## chlorinated monoclinic HfO2(-111), with 2.3 terminal Cl and 6.9 bridging Cl per nm², one impact of a neutral 25 eV Ar atom, incident along the normal, aimed at a point 0.1 Å from the highest atom, which is Cl, on a line that passes 0.07 Å from Cl 2.1 Å above the top and 0.70 Å from Hf 0.2 Å below the top, slab at 0 K
r²SCAN molecular dynamics results
remark: not checked against measurements; one trajectory, not a mean
Ar kinetic energy after reflection: 0.54 eV
fraction of incident energy retained by the reflected Ar: 2.1 %
angle between the outgoing direction of the reflected Ar and the surface normal: 52 °
total scattering angle of reflected Ar with respect to the incident beam direction: 128 °

## graphite(0001) surface, one impact of a neutral 5 eV Ar atom, incident at 60° from the normal, on a line that passes 1.42 Å from C at the top and 1.17 Å from C at the top, slab at 0 K
r²SCAN molecular dynamics results
remark: not checked against measurements; the total energy wasn't well conserved; the error in the total energy is over a tenth of the energy lost; one trajectory, not a mean
Ar kinetic energy after reflection: 3.84 eV
fraction of incident energy retained by the reflected Ar: 76.8 %

## Si(100)-(2×1), with one Cl on each dimer atom, one impact of a neutral 25 eV Ar atom, incident along the normal, on a line that passes 0.51 Å from Cl 1.9 Å above the top and 0.27 Å from Si at the top, slab at 0 K
r²SCAN molecular dynamics results
remark: not checked against measurements; one trajectory, not a mean
Ar kinetic energy after reflection: 0.24 eV
fraction of incident energy retained by the reflected Ar: 1.0 %
angle between the outgoing direction of the reflected Ar and the surface normal: 16 °
total scattering angle of reflected Ar with respect to the incident beam direction: 164 °